First-principles data

## As4 Ca3 In2 [Pnnm], neutral antisite In on the As sublattice (6-fold site), 36-atom cell, from the pure elements
PET-OMat-S (machine-learned potential) results
formation enthalpy: 2.19 eV

## BAs [P63/mmc], sheet, 3 layers
HSEsol results
ionization energy: 5.31 eV

## Al3 Ga5 N8 [P3m1]
B3LYP results
calculated widest DOS gap near the Fermi level E$_{F}$: 4.011 eV
calculated HOMO-LUMO energy gap ΔE$_{HL}$: 4.011 eV

## Hg1 Mg2 Se1 Te3 Zn1 [Aem2]
MACE-MPA-0 (machine-learned potential) results
bulk elastic modulus: 38 GPa

## scheelite-type sodium rhenate(VII), O-site N, 12.5% N
SCAN results
net magnetic moment of the simulation cell (spin only): 1 Bohr magnetons
largest on-site spin moment: 0.534 Bohr magnetons

## Mo1 S4 Ta1 [P$\bar{6}$m2], Ta-site Sb, 14.3% Sb
PBE+D3(BJ) results
unit cell dimension a: 3.246 Å
unit cell dimension c: 12.05 Å
average distance from the dopant site to its 6 nearest neighbors: 2.576 Å
atomic volume change ΔΩ/Ω$_{0}$: 1.481 %

## Ti2V2CN [C2/m], (100) surface, 10.2 Å film
optB88-vdW results
work function Φ: 3.04 eV

## Ge1 Mg2 N4 Si1 [Pc], N-site S (site 3 of 4), 1 in 16
PBE results
unit cell dimension a: 5.242 Å
unit cell dimension b: 5.493 Å
unit cell dimension c: 8.453 Å
average distance from the dopant site to its 4 nearest neighbors: 2.323 Å
atomic volume change ΔΩ/Ω$_{0}$: 4.500 %

## C2 Si1 Ta1 [R3m]
MACE-MPA-0 (machine-learned potential) results
elastic stiffness coefficient c$_{44}$: 42.09 GPa
Poisson's ratio (Voigt–Reuss–Hill average): 0.352
polycrystalline longitudinal sound velocity: 5.523 km s⁻¹
polycrystalline shear wave velocity: 2.641 km s⁻¹
Debye temperature Θ$_{D}$ from the average sound velocity: 382.5 K

## (010) C3 Ge2 Si6 Sn1 surface [Cm], 10.8 Å film
r²SCAN+SOC results
density of states within about 0.2 eV of the Fermi energy: 0.200 states/eV per atom

## Li1 Na1 Nb2 O6 [R3]
r²SCAN results
remark: doubtful: it includes the strain energy of another functional's geometry
energy relative to the composition-weighted average of LiNbO$_{3}$ and NaNbO$_{3}$ in their R3c forms: 15.54 meV atom⁻¹

## boron nitride (BN) [F$\bar{4}$3m], (110)-oriented surface, 12.8 Å film
PBEsol results
remark: doubtful: it includes the strain energy of another functional's geometry
E$_{surf}$: 3.14 J/m^2